{"compound": "InGaZnO4 (amorphous, low density, 5.24 g/cm³)", "system": "H atom (neighbours Zn at 1.72 Å (which has 3 O), In at 1.99 Å (5 O); nearest O at 2.83 and 2.83 Å) at an O vacancy holding one H (charge -1; as H on metal; the missing O was bonded to 2 In and 2 Zn; nearest metals Zn at 2.1 Å, In at 2.2 Å, In at 2.3 Å, Zn at 2.3 Å and Ga at 3.4 Å)", "method": "DFT (r2SCAN)", "remark": "such values missed their lab check, which had only other elements; a learned potential made the glass; it may ionize in a larger cell; metals trap two of the electrons, and in HSE06 such forms are almost never as stable as charge +1", "C_Q(²H) [MHz]": 0.054, "EFG asymmetry parameter η": 0.15}